Computed values

[the study of a defect in HSE06 (with r²SCAN+rVV10's lattice and size correction)] Ca3CdO4 (I4/mmm), O vacancy: distance of the anion vacancy's deepest level from a band edge, by HSE06 = 1.59 eV, defect's donor level by HSE06, below the conduction-band bottom = 1.05 eV
[the study of a defect in HSE06 (with r²SCAN's lattice and size correction)] orthorhombic InCd3MgLiO6 (Fdd2, orthorhombic), O-site vacancy: distance of the anion vacancy's deepest level from a band edge, by HSE06 = 0.31 eV, defect's donor level by HSE06, below the conduction-band bottom = 0.20 eV